Ru$_3$CoNiAl$_5$ in P4mm, #99, at 8 GPa
functional: DFT (PBEsol)
volume: 12.1 Å3/atom

BaGa$_2$HfO$_6$ in R$\bar{3}$, #148
functional: DFT (PBEsol)
K$_0$: 108 GPa

PdTe$_2$Br$_6$ in P$\bar{1}$, #2, at 2 GPa
functional: MS-B86bl
effective mass of electrons: 0.52 m_e

LaCu$_2$BiO$_2$S$_2$ in Cmm2, #35
functional: DFT (PBEsol)
median optical excitation energy: 4.631 eV

BaFeS$_2$O$_8$ in P$\bar{3}$m1, #164, ε_[0001] = +1.5%, uniaxial
functional: r2SCAN+rVV10
magnetization M: 0.33 Bohr magnetons per atom

Zr8W in I4/mmm
functional: DFT (PBEsol)
lowest ω$_{opt}$(Γ) (< 0 if imaginary): -42.57 cm-1

ordered Ga$_{0.25}$Al$_{0.75}$P$_{0.5}$As$_{0.5}$ in Amm2, #38, ε$_{biax}$ = -2.4% in the (010) plane
functional: DFT (PBEsol)
E$_{strain}$: 12.71 meV atom⁻¹
average of the two in-plane principal stresses (tension taken as positive): -3.983 GPa

Ti3Ru4Ni2Al3 in P-3m1, P-3m1 order with 67% unlike pairs
functional: DFT-LDA
remark: doubtful: it includes the strain energy of another functional's geometry
E$_{form}$: -0.72 eV per atom

LiTiPb$_2$O$_6$ in R3, #146, ε_[1$\bar{1}$00] = -3%, uniaxial
functional: DFT (r2SCAN)
volume: 12.5 Å3/atom

EuAu in Cmcm, #63, ε$_{biax}$ = +1.6% in the (001) plane
functional: EV93
density of electronic states g(E) within roughly 0.2 eV on either side of the Fermi level: 1.126 states/eV per atom
mean Fermi speed: 2.585 10⁵ m/s
spin polarisation in the vicinity of the Fermi level: 59.75 %
largest atomic spin magnetic moment: 6.641 Bohr magnetons

ZrPtSi in Pnma, #62
functional: AM05
remark: doubtful: it includes the strain energy of another functional's geometry
E$_{form}$: -1.25 eV per atom

La$_2$AsPO$_8$ in I$\bar{4}$, #82, +2% [100] uniaxial strain, lateral dimensions fixed
functional: DFT (PBEsol)
E$_{strain}$: 3.147 meV atom⁻¹
σ (uniaxial, tension positive): 4.057 GPa